DFT results

Ga4SiO8 in C2/m, (001) surface, 15.1 Å film
functional: r²SCAN+D3(BJ)
ionization energy: 6.92 eV

SrPtO3 (11-20) surface in R-3, 11.1 Å film
functional: r²SCAN+D3(BJ)
ionization energy: 4.73 eV

SrMnZrN3, (110)-oriented film, about 9 Å thick (on the ordered crystal's own axes), with Ca for the outermost Sr
functional: DFT (PBEsol)
ionization energy: 3.32 eV

CrS2 in R3m, sheet, 3 layers
functional: DFT (LDA)
remark: doubtful
ionization energy: 5.75 eV

K3H2F (100) surface in Immm, 5.8 Å film
functional: DFT (PBEsol)
ionization energy: 3.43 eV

wurtsalt ZnZrN2 in P3m1, (11-20) surface, 6.5 Å film
functional: DFT (LDA)
ionization energy: 4.80 eV

Cd4HgSeTe4 (010) surface in Cm, 6.8 Å film
functional: HISS
ionization energy: 5.96 eV

post-perovskite MgGeO3 in Cmcm, (110) surface, 10.8 Å film
functional: DFT (r2SCAN)
ionization energy: 6.64 eV

MgCd2SSe2 in Cmc21, (010) surface, 3.6 Å film
functional: TASK
ionization energy: 6.04 eV

KTlCu2Cl4 in I222, (100) surface, 11.0 Å film
functional: hybrid DFT (HSE06)
ionization energy: 6.86 eV

KNaCdSnS4 (100) surface in I-4, 17.4 Å film
functional: sX-LDA
ionization energy: 6.61 eV

suredaite (PbSnS3), (010) surface, 3.9 Å film
functional: hybrid DFT (HSE06)
ionization energy: 6.65 eV